| crystal | symmetry | case | theory | remark | m_e* [mₑ] |
|---|---|---|---|---|---|
| La2I3Br3 | P-6, #174 | -3% (11-20) biaxial strain | GGA-PBEsol | - | 1.40 |
| AgHgAsTe3 | Cc, #9 | - | r²SCAN+D3(BJ) | - | 0.34 |
| FeAlO3 | R32, #155 | - | GGA-PBEsol | doubtful | 3.83 |
| Na2SnO3 | Cmcm | - | GGA-PBEsol | - | 0.39 |
| YSc2InN4 | P4mm, #99 | - | GGA-PBE | - | 0.27 |
| SnGeSiS6 | Cc, #9 | -3% (001) biaxial strain | r²SCAN | - | 0.59 |
| Na6AsPS4Se4 | P1, #1 | -1% (001) biaxial strain | GGA-PBEsol | - | 0.49 |
| HgZn3Te4 | P3m1, #156 | - | r²SCAN | - | 0.08 |
| layered perovskite distrontium titanate | - | at 2 gigapascals | r²SCAN | doubtful | 0.64 |
| NaCuO | I4/mmm, #139 | ε_biax = +2% in the (001) plane, all other strains zero | DFT-LDA | - | 0.59 |
| InGa3O6 | R3, #146 | - | mBJ | - | 0.29 |
| TiSn2S6 | P-3m1, #164 | +0.8% (0001) biaxial strain | PBE+D3(BJ) | - | 1.02 |